Computed values

r²SCAN run on monoclinic HfO2 in P21/c, Mg on Hf's site next to W on Hf's site, in its lowest form at each charge (remark: the supercell may bias an open shell's anisotropy; not checked against measurements) finished: lowest principal elastic dipole moment at charge -2 and EF = Ev (positive sign: defect expands the lattice) = -7.2 eV, intermediate principal component of the defect elastic dipole in charge state -2, Fermi energy at the valence-band maximum, positive for a defect that expands the host = -2.7 eV, most positive principal value of the elastic dipole tensor for charge state -2, Fermi level pinned at the VBM (positive for an expansive defect) = 4.5 eV